ωB97M-V//r²SCAN+rVV10 gives the reaction Ti(NMe2)4 → Ti(NMe2)3* + NMe2* (dissociative adsorption) on bare AlN(10-10) surface (lateral cell area of 0.93 nm²) (remark: r2SCAN+rVV10 missed its lab check on barriers; a lower path may exist; crowded by its periodic images) a ΔE‡ (from the adsorbed state) of 1.14 eV, an apparent activation energy (TS relative to the separated reactants) of -3.87 eV and a reverse barrier of 1.22 eV.
rev-vdW-DF2 gives SiH3CH3 adsorbed on Si-terminated Mo3Si(110) precovered with 11.1 C per nm² (1.35 nm² cell) (remark: this method missed its lab check on clean surfaces; the surface itself rearranges; the layer rearranges into a lower form than its reference; an adsorbed state may be short-lived; it may split as it lands; the layer has a lower arrangement that the search missed; may include a further rebuilding of the surface) a ΔE_ads (negative for stable adsorption) of -0.40 eV.
r2SCAN meta-GGA predicts that an O atom (bonded to 3 In; 2.35 Å from the defect) at interstitial H (charge +1; as a hydroxyl; nearest metals Ga at 2.4 Å, In at 2.7 Å, Ga at 3.0 Å, Zn at 3.1 Å and Ga at 3.4 Å) in amorphous multicomponent oxide with In, Ga and Zn cations in a mole ratio of 1:4:1 (remark: not checked against measurements; a learned potential made the glass; without the cell's charged background, about 0.2 eV higher per unit of positive charge; with the core hole its sign may differ) has an O 1s binding energy shift in the initial-state approximation, relative to the O mean in the pristine film of -0.45 eV and a defect-induced initial-state shift in the O 1s binding energy of the same atom of 0.34 eV.
rev-vdW-DF2 gives the reaction SiF3CH3* → SiF2CH3* + F* on Co/Si-terminated CoSi2(110) (remark: not checked against measurements) a surface reaction energy ΔE, each adsorbate in its own cell of -0.15 eV.